DFT results

Within rev-vdW-DF2, a 2D sheet of InGa2TeSe2 in Cm, monoclinic (1-layer-thick film) (remark: doubtful) is found to have an electron affinity of 4.28 eV.

Within DFT (r2SCAN), a neutral vacancy on the titanium sublattice in ordered Hf0.25Zr0.5Ti0.25N in C2/m, monoclinic (32-atom cell, chemical potentials of the pure elements) is found to have a defect formation energy of 2.33 eV.

A substitutional ruthenium impurity at the vanadium site in ZrV2O7 in Pa-3, cubic (sublattice concentration 1/8) was studied in DFT (r2SCAN), where its net spin moment of the cell equals 1 μB and its largest spin moment on one atom equals 0.470 μB.

Within MACE-MPA-0 (machine-learned potential), the Ag2In (010) surface in Pnma, orthorhombic (8.4 Å thin film) is found to have a surface energy of 0.69 J/m2.